First-principles data

AlTi₄C₃ in P6₃/mmc, No. 194
functional: r2SCAN with the coupling to phonons
Sommerfeld coefficient γ in r2SCAN, with any correction for spin-orbit coupling: 4.74 mJ/(mol K²)

Sc₄N₃ in R3̄m, No. 166
functional: r2SCAN with the coupling to phonons
Sommerfeld coefficient γ in r2SCAN, with any correction for spin-orbit coupling: 4.56 mJ/(mol K²)

Ho₃N₂ in P3̄m1, No. 164
functional: r2SCAN with the coupling to phonons
Sommerfeld coefficient γ in r2SCAN, with any correction for spin-orbit coupling: 3.91 mJ/(mol K²)

Pd₂₀Y₃P₆ in Fm3̄m, No. 225
functional: r2SCAN with the coupling to phonons
Sommerfeld coefficient γ in r2SCAN, with any correction for spin-orbit coupling: 47.72 mJ/(mol K²)

Ni₂ZrYP₂ in P6₃/mmc, No. 194
functional: r2SCAN with the coupling to phonons
Sommerfeld coefficient γ in r2SCAN, with any correction for spin-orbit coupling: 4.93 mJ/(mol K²)

Sc₅As₄Te in Immm, No. 71
functional: Eliashberg theory (on r2SCAN's linear response, with PBEsol's spin-orbit correction)
Sommerfeld coefficient γ in r2SCAN, with any correction for spin-orbit coupling: 5.71 mJ/(mol K²)
superconducting temperature by anisotropic Eliashberg theory in r2SCAN, with any correction for spin-orbit coupling: 0.0 K
electron-phonon coupling λ: 0.14
superconducting temperature by isotropic Eliashberg theory in r2SCAN, with any correction for spin-orbit coupling: 0.0 K
product of λ and the phonons' mean square energy in r2SCAN, with any correction for spin-orbit coupling: 85 meV²
logarithmic mean energy of the phonons that couple in r2SCAN, with any correction for spin-orbit coupling: 22.3 meV

Zr₂HfN in Cmc2₁, No. 36
functional: Eliashberg theory (on r2SCAN's linear response, with PBEsol's spin-orbit correction)
Sommerfeld coefficient γ in r2SCAN, with any correction for spin-orbit coupling: 7.16 mJ/(mol K²)
superconducting temperature by anisotropic Eliashberg theory in r2SCAN, with any correction for spin-orbit coupling: 0.0 K
electron-phonon coupling λ: 0.31
superconducting temperature by isotropic Eliashberg theory: 0.0 K
product of λ and the phonons' mean square energy in r2SCAN, with any correction for spin-orbit coupling: 228 meV²
logarithmic mean energy of the phonons that couple in r2SCAN, with any correction for spin-orbit coupling: 22.0 meV

NbZrC₂ in R3̄m, No. 166
functional: r2SCAN with the coupling to phonons
Sommerfeld coefficient γ in r2SCAN, with any correction for spin-orbit coupling: 4.67 mJ/(mol K²)

ThY₄N₄ in I4/m, No. 87
functional: Eliashberg theory (on r2SCAN's linear response, with PBEsol's spin-orbit correction)
Sommerfeld coefficient γ in r2SCAN, with any correction for spin-orbit coupling: 13.18 mJ/(mol K²)
superconducting temperature by anisotropic Eliashberg theory in r2SCAN, with any correction for spin-orbit coupling: 1.6 K
electron-phonon coupling λ: 0.43
superconducting temperature by isotropic Eliashberg theory in r2SCAN, with any correction for spin-orbit coupling: 0.8 K
London penetration depth without defects in r2SCAN, with any correction for spin-orbit coupling: 68 nm
coherence length without defects in r2SCAN, with any correction for spin-orbit coupling: 523 nm

HfTiN2 in P4/mmm
functional: Eliashberg theory (on r2SCAN's linear response, with PBEsol's spin-orbit correction)
Sommerfeld coefficient γ in r2SCAN, with any correction for spin-orbit coupling: 7.71 mJ/(mol K²)
superconducting temperature by anisotropic Eliashberg theory in r2SCAN, with any correction for spin-orbit coupling: 17.7 K
electron-phonon coupling λ: 1.03
superconducting temperature by isotropic Eliashberg theory: 15.9 K
spread of the superconducting gap over the Fermi surface in r2SCAN, with any correction for spin-orbit coupling: 65 %
London penetration depth without defects: 36 nm

GaMoNbC in P3̄m1, No. 164
functional: r2SCAN with the coupling to phonons
Sommerfeld coefficient γ in r2SCAN, with any correction for spin-orbit coupling: 8.01 mJ/(mol K²)

Ga₂LaCa in Amm2, No. 38
functional: r2SCAN with the coupling to phonons
Sommerfeld coefficient γ in r2SCAN, with any correction for spin-orbit coupling: 10.33 mJ/(mol K²)